According to r2SCAN, B-type Gd2Si2O7(0 1 0) surface (top layer O (out of 3 O), then O, 2 O (out of 3 O) and Si) has an occupied surface-state energy referenced to the valence band top of 0.33 eV, a bulk CBM minus lowest unoccupied surface-state energy of 0.21 eV and a mean in-plane tensile surface stress of 1.6 N/m.
According to r2SCAN, a (1 1 -1) slab of dolerophanite (Cu2O(SO4)) (top layer a half-occupied layer of Cu, then O, O, S and CuO2) has an occupied surface-state energy referenced to the valence band top of 0.23 eV, a bulk CBM minus lowest unoccupied surface-state energy of 0.45 eV and a mean in-plane tensile surface stress of -0.1 N/m.
At the r2SCAN level, AgZn2AlSe4(1 0 1) surface (#121) (top layer a half-occupied layer of Ag, then Se) shows an occupied surface-state energy referenced to the valence band top of 0.11 eV and a mean in-plane tensile surface stress of -0.1 N/m.
According to r2SCAN, Sr2Sc2(B2O5)(BO3)2(1 0 2) surface (#2) (top layer O, then O and 2 O) has an occupied surface-state energy referenced to the valence band top of 0.34 eV, a bulk CBM minus lowest unoccupied surface-state energy of 0.17 eV and a mean in-plane tensile surface stress of 0.8 N/m.